With optB86b-vdW, we obtain for ordered PtTe0.5Se0.5 (R3m, no. 160) a formation energy per atom of -0.3 eV atom⁻¹.